First-principles data

Ge(111), with one H on each top Ge atom, etch step (*Ge)GeH2Cl + HF(g) + H2O(g) → *GeH + GeH2ClF(g) + H2O(g) (HF breaking the last Ge-Ge back bond, with H2O as the proton's relay), 1.25 nm² cell
functional: r2SCAN+rVV10
remark: this method missed its lab check on barriers; a barrierless path may exist
activation barrier (from the adsorbed state): 1.54 eV
transition-state energy (relative to the separated reactants): 0.71 eV
reverse barrier (from the adsorbed products): 1.15 eV